Relaxed structures from a DFT study of the etch step *ZrF3 + HF(g) → *ZrF3-F + H (on 1 F) (HF splitting its H-F bond; once the site has reacted with 3 HF) on bare monoclinic ZrO2(001)

They can include metastable forms, forms that only their symmetry keeps from distorting, and reference structures, such as a clean host or a free molecule. Many lattices were held, and may come from another functional. Learned potentials proposed many of the starting structures, and made any amorphous part.

A slab (3 F, 3 H, 64 O and 32 Zr atoms), relaxed in r2SCAN+rVV10 with the first 24 atoms held:
102
Lattice="10.2553 0 0 0 10.4642 0 0 0 27.5" pbc="T T F"
O 4.068 3.734 6
O 9.196 3.734 6
O 4.068 8.966 6
O 9.196 8.966 6
O 1.314 1.067 6.239
O 6.441 1.067 6.239
O 1.314 6.299 6.239
O 6.441 6.299 6.239
Zr 2.827 5.001 6.896
Zr 7.954 5.001 6.896
Zr 2.827 10.233 6.896
Zr 7.954 10.233 6.896
Zr 0.121 2.426 7.085
Zr 5.249 2.426 7.085
Zr 0.121 7.658 7.085
Zr 5.249 7.658 7.085
O 1.55 3.726 7.686
O 6.678 3.726 7.686
O 1.55 8.959 7.686
O 6.678 8.959 7.686
O 3.697 1.302 7.989
O 8.825 1.302 7.989
O 3.697 6.534 7.989
O 8.825 6.534 7.989
O 3.951 3.989 8.609
O 9.078 3.994 8.613
O 3.954 9.226 8.596
O 9.093 9.227 8.59
O 0.93 1.587 8.984
O 6.051 1.588 8.98
O 0.924 6.819 8.971
O 6.061 6.81 8.961
Zr 2.491 2.845 9.512
Zr 7.616 2.845 9.506
Zr 2.497 8.071 9.499
Zr 7.638 8.061 9.485
Zr 4.8 0.233 9.815
Zr 9.943 0.227 9.821
Zr 4.812 5.469 9.805
Zr 9.932 5.473 9.817
O 1.226 4.186 10.347
O 1.243 9.422 10.348
O 6.359 9.411 10.316
O 6.347 4.178 10.353
O 8.385 1.324 10.749
O 3.257 6.539 10.729
O 8.394 6.554 10.729
O 3.24 1.315 10.782
O 3.598 3.869 11.238
O 8.708 3.886 11.245
O 3.643 9.126 11.189
O 8.773 9.128 11.169
O 0.54 6.296 11.64
O 5.655 6.288 11.626
O 0.499 1.039 11.694
O 5.617 1.024 11.665
Zr 2.1 5.033 12.138
Zr 7.217 10.203 12.115
Zr 7.176 4.998 12.176
Zr 2.119 10.233 12.177
Zr 4.342 2.352 12.525
Zr 9.457 2.372 12.494
Zr 4.444 7.684 12.482
Zr 9.583 7.691 12.476
O 5.842 3.696 13.036
O 0.703 3.759 13.011
O 0.912 8.878 13.026
O 6.038 8.86 13.015
O 7.944 1.233 13.393
O 8.085 6.524 13.357
O 2.927 6.558 13.358
O 2.816 1.268 13.512
O 8.432 9.138 13.793
O 3.306 9.177 13.824
O 8.232 3.94 13.942
O 3.114 3.965 13.909
O 5.25 1.472 14.32
O 5.412 6.71 14.281
O 0.059 1.588 14.36
O 0.234 6.825 14.354
Zr 1.469 2.928 14.794
Zr 7.005 7.923 14.836
Zr 6.648 2.833 14.91
Zr 1.869 7.98 14.852
Zr 4.12 5.419 15.019
Zr 9.234 5.428 15.003
Zr 8.906 0.267 15.098
Zr 3.958 0.223 15.242
F 5.308 9.041 15.549
O 0.324 9.443 15.699
O 5.454 4.129 15.823
O 0.403 4.203 15.801
O 2.815 6.56 15.945
O 7.884 1.708 15.999
O 7.927 6.509 15.96
O 2.627 1.728 16.116
F 2.731 9.313 16.328
O 7.679 9.412 16.251
H 0.754 9.719 16.521
H 6.998 9.831 16.794
F 4.867 0.686 16.924
H 2.923 1.875 17.023

A slab (4 F, 4 H, 64 O and 32 Zr atoms), relaxed in r2SCAN+rVV10 with the first 24 atoms held:
104
Lattice="10.2553 0 0 0 10.4642 0 0 0 27.5" pbc="T T F"
O 4.068 3.734 6
O 9.196 3.734 6
O 4.068 8.966 6
O 9.196 8.966 6
O 1.314 1.067 6.239
O 6.441 1.067 6.239
O 1.314 6.299 6.239
O 6.441 6.299 6.239
Zr 2.827 5.001 6.896
Zr 7.954 5.001 6.896
Zr 2.827 10.233 6.896
Zr 7.954 10.233 6.896
Zr 0.121 2.426 7.085
Zr 5.249 2.426 7.085
Zr 0.121 7.658 7.085
Zr 5.249 7.658 7.085
O 1.55 3.726 7.686
O 6.678 3.726 7.686
O 1.55 8.959 7.686
O 6.678 8.959 7.686
O 3.697 1.302 7.989
O 8.825 1.302 7.989
O 3.697 6.534 7.989
O 8.825 6.534 7.989
O 3.95 3.989 8.616
O 9.076 3.995 8.616
O 3.957 9.229 8.596
O 9.094 9.226 8.581
O 0.932 1.587 8.975
O 6.046 1.591 8.99
O 0.926 6.818 8.968
O 6.061 6.808 8.971
Zr 2.493 2.838 9.516
Zr 7.614 2.844 9.508
Zr 2.501 8.069 9.495
Zr 7.641 8.064 9.482
Zr 4.796 0.233 9.826
Zr 9.942 0.229 9.808
Zr 4.818 5.462 9.814
Zr 9.934 5.474 9.817
O 1.232 4.184 10.349
O 1.246 9.428 10.333
O 6.363 9.42 10.309
O 6.34 4.159 10.374
O 8.384 1.325 10.742
O 3.266 6.538 10.724
O 8.401 6.56 10.729
O 3.24 1.315 10.782
O 3.639 9.131 11.185
O 8.782 9.13 11.151
O 3.605 3.86 11.26
O 8.709 3.888 11.253
O 0.547 6.297 11.63
O 5.608 1.019 11.706
O 0.508 1.056 11.667
O 5.651 6.26 11.651
Zr 2.097 5.031 12.138
Zr 7.234 10.206 12.109
Zr 7.174 4.968 12.202
Zr 2.11 10.241 12.155
Zr 9.459 2.37 12.494
Zr 4.456 7.687 12.472
Zr 9.571 7.681 12.462
Zr 4.366 2.369 12.561
O 0.7 3.774 13.019
O 0.901 8.885 13.004
O 6.04 8.873 12.991
O 5.863 3.666 13.092
O 2.919 6.565 13.347
O 7.97 1.217 13.379
O 8.066 6.516 13.356
O 2.852 1.251 13.517
O 8.436 9.123 13.769
O 3.294 9.18 13.82
O 3.119 3.965 13.929
O 8.23 3.932 13.971
O 0.116 1.564 14.31
O 0.223 6.815 14.327
O 5.364 6.814 14.287
O 5.24 1.51 14.48
Zr 1.466 2.943 14.797
Zr 7.018 7.935 14.822
Zr 1.843 7.973 14.838
Zr 9.226 5.426 15.007
Zr 4.096 5.477 15.002
Zr 8.956 0.267 15.07
Zr 6.641 2.875 15.058
Zr 3.903 0.188 15.2
F 5.357 9.151 15.524
O 0.347 9.425 15.696
O 0.397 4.2 15.812
O 5.551 4.383 15.762
O 8.051 1.738 15.962
O 7.94 6.534 15.956
O 2.764 6.574 15.951
O 2.587 1.685 16.105
O 7.739 9.404 16.238
F 2.737 9.279 16.321
H 0.751 9.668 16.539
H 7.09 9.782 16.842
F 4.623 0.476 17.141
H 2.741 1.733 17.055
F 5.911 2.39 17.241
H 5.382 1.538 17.289

A slab (4 F, 4 H, 64 O and 32 Zr atoms), relaxed in r2SCAN+rVV10 with the first 24 atoms held:
104
Lattice="10.2553 0 0 0 10.4642 0 0 0 27.5" pbc="T T F"
O 4.068 3.734 6
O 9.196 3.734 6
O 4.068 8.966 6
O 9.196 8.966 6
O 1.314 1.067 6.239
O 6.441 1.067 6.239
O 1.314 6.299 6.239
O 6.441 6.299 6.239
Zr 2.827 5.001 6.896
Zr 7.954 5.001 6.896
Zr 2.827 10.233 6.896
Zr 7.954 10.233 6.896
Zr 0.121 2.426 7.085
Zr 5.249 2.426 7.085
Zr 0.121 7.658 7.085
Zr 5.249 7.658 7.085
O 1.55 3.726 7.686
O 6.678 3.726 7.686
O 1.55 8.959 7.686
O 6.678 8.959 7.686
O 3.697 1.302 7.989
O 8.825 1.302 7.989
O 3.697 6.534 7.989
O 8.825 6.534 7.989
O 3.951 3.99 8.609
O 9.079 3.995 8.612
O 3.954 9.226 8.596
O 9.092 9.227 8.59
O 0.928 1.589 8.984
O 6.049 1.59 8.981
O 0.923 6.821 8.973
O 6.059 6.813 8.964
Zr 2.49 2.847 9.512
Zr 7.616 2.846 9.506
Zr 2.498 8.071 9.499
Zr 7.637 8.062 9.486
Zr 4.799 0.234 9.815
Zr 9.941 0.228 9.819
Zr 4.811 5.469 9.807
Zr 9.931 5.474 9.819
O 1.23 4.192 10.345
O 1.242 9.423 10.344
O 6.361 9.416 10.315
O 6.35 4.182 10.351
O 8.383 1.325 10.749
O 3.257 6.541 10.731
O 8.391 6.554 10.73
O 3.24 1.318 10.779
O 3.599 3.873 11.239
O 8.711 3.888 11.242
O 3.642 9.127 11.19
O 8.774 9.13 11.169
O 0.535 6.295 11.646
O 5.652 6.286 11.633
O 0.497 1.039 11.69
O 5.615 1.025 11.668
Zr 2.099 5.036 12.142
Zr 7.219 10.208 12.115
Zr 7.182 5.002 12.174
Zr 2.115 10.235 12.17
Zr 4.344 2.359 12.522
Zr 9.459 2.374 12.494
Zr 4.444 7.683 12.484
Zr 9.582 7.695 12.48
O 5.85 3.693 13.028
O 0.713 3.752 13.002
O 0.914 8.879 13.025
O 6.039 8.86 13.009
O 7.94 1.241 13.394
O 8.079 6.533 13.361
O 2.922 6.565 13.363
O 2.822 1.267 13.503
O 8.432 9.149 13.794
O 3.301 9.192 13.828
O 3.117 3.971 13.916
O 8.236 3.951 13.938
O 5.243 1.481 14.331
O 5.398 6.729 14.293
O 0.055 1.594 14.355
O 0.228 6.836 14.363
Zr 1.468 2.932 14.801
Zr 7.001 7.938 14.837
Zr 6.655 2.84 14.903
Zr 1.866 7.984 14.862
Zr 4.117 5.425 15.031
Zr 9.225 5.441 15.012
Zr 8.91 0.275 15.101
Zr 3.932 0.234 15.216
F 5.313 9.085 15.536
O 0.337 9.457 15.702
O 5.468 4.138 15.814
O 0.395 4.21 15.794
O 7.883 1.714 16
O 7.914 6.522 15.962
O 2.807 6.566 15.952
O 2.604 1.703 16.094
F 2.753 9.317 16.334
O 7.688 9.415 16.254
H 0.761 9.733 16.527
H 7.014 9.833 16.807
F 4.93 0.69 16.943
H 2.791 1.89 17.044
H 4.303 1.519 18.029
F 3.636 2.053 18.476

A slab (4 F, 4 H, 64 O and 32 Zr atoms), relaxed in r2SCAN+rVV10 with the first 24 atoms held:
104
Lattice="10.2553 0 0 0 10.4642 0 0 0 27.5" pbc="T T F"
O 4.068 3.734 6
O 9.196 3.734 6
O 4.068 8.966 6
O 9.196 8.966 6
O 1.314 1.067 6.239
O 6.441 1.067 6.239
O 1.314 6.299 6.239
O 6.441 6.299 6.239
Zr 2.827 5.001 6.896
Zr 7.954 5.001 6.896
Zr 2.827 10.233 6.896
Zr 7.954 10.233 6.896
Zr 0.121 2.426 7.085
Zr 5.249 2.426 7.085
Zr 0.121 7.658 7.085
Zr 5.249 7.658 7.085
O 1.55 3.726 7.686
O 6.678 3.726 7.686
O 1.55 8.959 7.686
O 6.678 8.959 7.686
O 3.697 1.302 7.989
O 8.825 1.302 7.989
O 3.697 6.534 7.989
O 8.825 6.534 7.989
O 3.951 3.99 8.61
O 9.079 3.995 8.612
O 3.955 9.226 8.596
O 9.092 9.227 8.59
O 0.928 1.589 8.984
O 6.049 1.59 8.982
O 0.923 6.821 8.973
O 6.059 6.813 8.965
Zr 2.49 2.846 9.512
Zr 7.616 2.846 9.505
Zr 2.498 8.07 9.499
Zr 7.638 8.062 9.486
Zr 4.799 0.233 9.815
Zr 9.941 0.228 9.819
Zr 4.812 5.469 9.808
Zr 9.931 5.473 9.818
O 1.23 4.192 10.345
O 1.243 9.423 10.344
O 6.361 9.415 10.315
O 6.35 4.182 10.351
O 8.383 1.325 10.748
O 3.256 6.539 10.732
O 8.391 6.553 10.731
O 3.24 1.317 10.779
O 3.599 3.872 11.24
O 8.712 3.887 11.241
O 3.642 9.125 11.191
O 8.774 9.129 11.169
O 0.535 6.294 11.647
O 5.651 6.284 11.635
O 0.497 1.038 11.69
O 5.614 1.024 11.668
Zr 2.1 5.036 12.142
Zr 7.217 10.206 12.116
Zr 7.183 5 12.174
Zr 2.115 10.233 12.17
Zr 4.343 2.358 12.522
Zr 9.459 2.373 12.492
Zr 4.444 7.681 12.486
Zr 9.58 7.694 12.48
O 5.852 3.69 13.026
O 0.713 3.751 12.999
O 0.913 8.878 13.024
O 6.038 8.859 13.009
O 7.939 1.24 13.393
O 8.077 6.533 13.361
O 2.922 6.564 13.365
O 2.82 1.266 13.503
O 8.431 9.147 13.794
O 3.301 9.191 13.83
O 8.238 3.949 13.936
O 3.117 3.971 13.918
O 5.241 1.48 14.333
O 5.396 6.73 14.298
O 0.055 1.593 14.352
O 0.227 6.835 14.363
Zr 1.466 2.933 14.799
Zr 7 7.937 14.838
Zr 6.657 2.836 14.901
Zr 1.866 7.983 14.862
Zr 4.117 5.423 15.035
Zr 9.225 5.44 15.012
Zr 8.911 0.273 15.099
Zr 3.928 0.235 15.218
F 5.314 9.092 15.537
O 0.339 9.458 15.701
O 5.472 4.137 15.811
O 0.393 4.209 15.795
O 7.887 1.712 15.998
O 7.914 6.521 15.962
O 2.806 6.566 15.954
O 2.595 1.7 16.094
F 2.753 9.314 16.336
O 7.691 9.413 16.255
H 0.768 9.739 16.521
H 7.018 9.832 16.808
F 4.921 0.699 16.946
H 2.789 1.901 17.039
H 4.314 1.571 18.012
F 3.657 2.124 18.45

A slab (4 F, 4 H, 64 O and 32 Zr atoms), relaxed in r2SCAN+rVV10 with the first 24 atoms held:
104
Lattice="10.2553 0 0 0 10.4642 0 0 0 27.5" pbc="T T F"
O 4.068 3.734 6
O 9.196 3.734 6
O 4.068 8.966 6
O 9.196 8.966 6
O 1.314 1.067 6.239
O 6.441 1.067 6.239
O 1.314 6.299 6.239
O 6.441 6.299 6.239
Zr 2.827 5.001 6.896
Zr 7.954 5.001 6.896
Zr 2.827 10.233 6.896
Zr 7.954 10.233 6.896
Zr 0.121 2.426 7.085
Zr 5.249 2.426 7.085
Zr 0.121 7.658 7.085
Zr 5.249 7.658 7.085
O 1.55 3.726 7.686
O 6.678 3.726 7.686
O 1.55 8.959 7.686
O 6.678 8.959 7.686
O 3.697 1.302 7.989
O 8.825 1.302 7.989
O 3.697 6.534 7.989
O 8.825 6.534 7.989
O 3.955 3.984 8.596
O 9.086 3.995 8.602
O 3.952 9.233 8.602
O 9.093 9.228 8.589
O 0.925 1.59 8.987
O 6.042 1.596 8.998
O 0.924 6.825 8.976
O 6.055 6.819 8.973
Zr 2.494 2.844 9.509
Zr 7.63 2.838 9.5
Zr 2.493 8.082 9.501
Zr 7.64 8.064 9.486
Zr 4.799 0.234 9.834
Zr 9.935 0.228 9.822
Zr 4.821 5.446 9.795
Zr 9.931 5.472 9.816
O 1.231 4.188 10.342
O 6.379 4.186 10.329
O 6.37 9.429 10.306
O 1.24 9.435 10.352
O 3.281 6.548 10.721
O 8.388 6.548 10.724
O 3.223 1.314 10.795
O 8.374 1.319 10.759
O 3.612 3.859 11.212
O 8.743 3.891 11.224
O 3.629 9.131 11.194
O 8.783 9.129 11.172
O 5.653 6.23 11.641
O 0.535 6.302 11.648
O 0.495 1.042 11.688
O 5.575 0.992 11.72
Zr 2.098 5.011 12.136
Zr 7.213 10.211 12.122
Zr 7.222 4.996 12.152
Zr 2.123 10.303 12.167
Zr 4.436 7.63 12.41
Zr 9.469 2.386 12.518
Zr 9.612 7.713 12.484
Zr 4.322 2.369 12.568
O 0.73 3.746 13.035
O 5.89 3.653 12.988
O 6.058 8.802 12.952
O 0.994 8.894 13.045
O 2.914 6.564 13.347
O 8.083 6.558 13.342
O 7.895 1.262 13.41
O 2.763 1.316 13.546
O 3.123 4.017 13.821
O 3.403 9.12 13.843
O 8.44 9.178 13.791
O 8.255 3.97 13.91
O 10.25 1.642 14.337
O 5.338 6.81 14.334
O 0.223 6.861 14.359
H 4.251 9.169 14.376
O 5.157 1.553 14.454
Zr 6.987 7.974 14.819
Zr 6.689 2.833 14.863
Zr 1.509 2.924 14.87
Zr 1.833 8 14.899
Zr 4.066 5.457 14.997
Zr 9.22 5.459 15.004
Zr 8.923 0.29 15.111
F 5.287 9.355 15.43
Zr 3.776 0.701 15.699
O 0.302 9.366 15.737
O 0.374 4.23 15.78
O 5.483 4.175 15.76
O 7.89 6.546 15.932
O 7.872 1.715 16.007
O 2.768 6.571 15.956
F 1.714 1.085 16.075
O 3.294 2.732 16.137
H 4.152 3.228 16.169
O 7.666 9.417 16.25
F 2.835 9.341 16.299
H 0.808 9.833 16.42
H 7.004 9.852 16.803
F 4.861 0.802 17.264
